First-principles data

DFT (PBEsol) gives Ni₂CuAl (I4̄m2, #119) a lattice parameter a of 3.557 Å and a unit-cell edge length c of 7.117 Å.
DFT (r2SCAN) gives Sc-site Cd (CdSc) (site 2 of 2) in Sc₂PbHfO₆ (R3, #146) (1 in every 8 substituted) a lattice parameter a of 5.579 Å, a unit-cell edge length c of 14.64 Å, an average nearest-neighbor distance at the 6-coordinate dopant site of 2.309 Å and a volume change per atom of 1.055 %.
DFT (r2SCAN) predicts that ReCr₅ (P1̄, #2) has a lattice parameter a of 2.884 Å, a cell length b of 4.778 Å, a unit-cell edge length c of 5.764 Å, a ρ_calc of 10.31 g/cm³, an average nearest-neighbor distance ⟨dNN⟩ of 2.465 Å and an average distance d_avg from Re to the 14 nearest atoms of 2.679 Å.
DFT (PBEsol) gives Cl-site I (ICl) in RbBr₂Cl (P1̄, #2) (1 in every 6 substituted) a lattice parameter a of 6.246 Å, a cell length b of 7.048 Å, a unit-cell edge length c of 8.678 Å, a ⟨dNN⟩ at the dopant site of 2.727 Å and a volume change per atom of -3.482 %.
DFT (r2SCAN) predicts that Co substituting for Fe (3-fold site) in Fe2SnBiO6 (R3) (1 in 8) (remark: not the ground state) has a lattice parameter a of 5.427 Å, a unit-cell edge length c of 14.30 Å, an average nearest-neighbor distance at the 3-coordinate dopant site of 2.012 Å and a volume change per atom of -0.510 %.
DFT (r2SCAN) gives Mg substituting for Bi (3-fold site) in Bi4As3 (R-3m) (1 in 16) a lattice parameter a of 4.165 Å, a unit-cell edge length c of 38.55 Å, an average nearest-neighbor distance at the 3-coordinate dopant site of 2.735 Å and a volume change per atom of -1.433 %.
DFT (r2SCAN) gives P-site Si (SiP) (site 2 of 5) in In₆P₅As (Pm, #6) (1 in every 10 substituted) a lattice parameter a of 7.276 Å, a cell length b of 4.195 Å, a unit-cell edge length c of 10.36 Å, an average nearest-neighbor distance at the 4-coordinate dopant site of 2.571 Å and a volume change per atom of 0.608 %.
DFT (r2SCAN) predicts that In-site Nb (NbIn) in 3R-copper indium oxide (Nb doping level: 14.3%) has a lattice parameter a of 3.328 Å, a unit-cell edge length c of 17.38 Å and a volume change per atom of 0.948 %.
DFT (r2SCAN) gives Se-site Sb (SbSe) in SrLaAgSeTe₂ (Cmcm, #63) (1 in every 6 substituted) a lattice parameter a of 4.513 Å, a cell length b of 14.80 Å, a unit-cell edge length c of 11.28 Å, an average nearest-neighbor distance at the 6-coordinate dopant site of 3.059 Å and a volume change per atom of 1.098 %.
DFT (r2SCAN) predicts that Pd₄NiCu₃ (P4/mmm, #123) has a lattice parameter a of 4.152 Å and a unit-cell edge length c of 6.110 Å.
r²SCAN+D3(BJ) predicts that Si substituting for Ga (site 4 of 7) in Ga7AlSe7S (P3m1) (1 in 21) has a lattice parameter a of 3.729 Å, a unit-cell edge length c of 31.99 Å, an average nearest-neighbor distance at the 4-coordinate dopant site of 2.369 Å and a volume change per atom of -0.517 %.
DFT (r2SCAN) gives Sb substituting for Nb in LiNbO2 (P63/mmc) (1 in 8) a lattice parameter a of 2.931 Å, a unit-cell edge length c of 10.50 Å, an average nearest-neighbor distance at the 6-coordinate dopant site of 2.312 Å and a volume change per atom of 2.584 %.
DFT (r2SCAN) predicts that Pd-site Na (NaPd) in B2 PdAl (1 in every 16 substituted) has a lattice parameter a of 3.067 Å, an average nearest-neighbor distance at the 8-coordinate dopant site of 2.761 Å and a volume change per atom of 1.469 %.
DFT (r2SCAN) gives Pt-site Cu (CuPt) in L12 PtNi₃ (Pm3̄m, #221) (1 in every 8 substituted) a lattice parameter a of 3.612 Å, an average nearest-neighbor distance at the 12-coordinate dopant site of 2.527 Å and a volume change per atom of -0.975 %.
hybrid DFT (HSE06) gives Cs₂SnBr₂I₂ (I4/mmm, #139) a lattice parameter a of 5.859 Å, a unit-cell edge length c of 19.38 Å, a ρ_calc of 3.986 g/cm³, an average nearest-neighbor distance ⟨dNN⟩ of 3.276 Å and an average distance d_avg from Br to the 2 nearest atoms of 2.929 Å.
DFT (r2SCAN) gives CaMgS2 (Pmmn) a lattice parameter a of 3.848 Å, a cell length b of 4.884 Å, a unit-cell edge length c of 9.160 Å, a ρ_calc of 2.479 g/cm³, an average nearest-neighbor distance ⟨dNN⟩ of 2.521 Å and an average distance d_avg from Mg to the 5 nearest atoms of 2.480 Å.
DFT (r2SCAN) gives a two-dimensional crystal of mercury(II) selenide a lattice parameter a of 4.197 Å, a cell length b of 6.057 Å and a thickness between the outermost atoms of 2.823 Å.
DFT (r2SCAN) predicts that CoRh₂S₄ (Fd3̄m, #227) has a lattice parameter a of 9.604 Å, a ρ_calc of 5.893 g/cm³, an average nearest-neighbor distance ⟨dNN⟩ of 2.195 Å and an average distance d_avg from S to the 4 nearest atoms of 2.313 Å. In experiments on it, a = 9.71 Å (spinel).
DFT (r2SCAN) gives Ni-site Ga (GaNi) in La₂NiPtO₆ (C2/m, #12) (1 in every 4 substituted) (remark: not the ground state) a lattice parameter a of 9.716 Å, a cell length b of 5.522 Å, a unit-cell edge length c of 5.675 Å, an average nearest-neighbor distance at the 6-coordinate dopant site of 1.985 Å and a volume change per atom of 0.350 %.
DFT (PBEsol) gives Sn-site Pb (PbSn) (8-fold site) in YMn₆Ga₂Sn₄ (P6/mmm, #191) (1 in every 12 substituted) a lattice parameter a of 5.284 Å, a unit-cell edge length c of 8.665 Å, an average nearest-neighbor distance at the 8-coordinate dopant site of 2.832 Å and a volume change per atom of 0.530 %.
r²SCAN+D3(BJ) predicts that Ga-site Hg (HgGa) (next to 1 Ga and 3 Se) in In₂Ga₂Se₃Te (P1, #1) (1 in every 8 substituted) has a lattice parameter a of 4.013 Å, a cell length b of 6.937 Å, a unit-cell edge length c of 8.553 Å, an average nearest-neighbor distance at the 4-coordinate dopant site of 2.720 Å and a volume change per atom of 0.050 %.
DFT (r2SCAN) predicts that Ga2AlPSb2 (P1) has a lattice parameter a of 4.184 Å, a cell length b of 8.366 Å and a unit-cell edge length c of 9.353 Å.
DFT (r2SCAN) predicts that Ca₃Ga₄Al₂ (C2/m, #12) has a lattice parameter a of 10.97 Å, a cell length b of 4.390 Å and a unit-cell edge length c of 8.646 Å.
hybrid DFT (HSE06) gives Mg-site Se (SeMg) in magnesium metasilicate post-perovskite (Cmcm, #63) (1 in every 6 substituted) a lattice parameter a of 2.621 Å, a cell length b of 9.625 Å, a unit-cell edge length c of 7.500 Å, an average nearest-neighbor distance at the 8-coordinate dopant site of 2.492 Å and a volume change per atom of 16.98 %.
DFT (r2SCAN) gives Zr₃TiSb₂As₂ (P3m1, #156) a lattice parameter a of 3.891 Å and a unit-cell edge length c of 13.16 Å.
DFT (PBEsol) predicts that VNi₂Ga (I4/mmm, #139) has a lattice parameter a of 3.933 Å, a unit-cell edge length c of 6.058 Å, a ρ_calc of 8.435 g/cm³, an average nearest-neighbor distance ⟨dNN⟩ of 2.482 Å and a shortest interatomic distance d_min of 2.482 Å.
DFT (r2SCAN) gives Co substituting for Cd in Cd2SnO4 (Pbam) (1 in 8) a lattice parameter a of 5.537 Å, a cell length b of 9.875 Å, a unit-cell edge length c of 3.185 Å, an average nearest-neighbor distance at the 6-coordinate dopant site of 2.217 Å and a volume change per atom of -1.930 %.
DFT (r2SCAN) gives Nb substituting for Sc in SrScPt2In (I-4m2) (1 in 5) a lattice parameter a of 4.357 Å, a unit-cell edge length c of 11.96 Å, an average nearest-neighbor distance at the 8-coordinate dopant site of 2.865 Å and a volume change per atom of -0.751 %.
DFT (r2SCAN) gives Al substituting for Zn (next to 4 Ta and 8 Zn) in TaZn3 (P4/mmm) (1 in 24) a lattice parameter a of 2.874 Å, a unit-cell edge length c of 7.178 Å, an average nearest-neighbor distance at the 12-coordinate dopant site of 2.781 Å and a volume change per atom of 0.428 %.
DFT (r2SCAN) predicts that P-site Al (AlP) in Ag₃PSe₄ (Pmn2₁, #31) (1 in every 4 substituted) has a lattice parameter a of 7.948 Å, a cell length b of 7.370 Å, a unit-cell edge length c of 6.687 Å, an average nearest-neighbor distance at the 4-coordinate dopant site of 2.376 Å and a volume change per atom of 0.431 %.
DFT (PBEsol) gives Li₆AsP (Amm2, #38) a lattice parameter a of 7.618 Å, a cell length b of 4.268 Å, a unit-cell edge length c of 7.387 Å, a ρ_calc of 2.040 g/cm³, an average nearest-neighbor distance ⟨dNN⟩ of 2.480 Å and an average distance d_avg from P to the 11 nearest atoms of 2.634 Å.
hybrid DFT (HSE06) gives CsPS3 (Immm) a lattice parameter a of 7.335 Å, a cell length b of 9.361 Å and a unit-cell edge length c of 9.687 Å.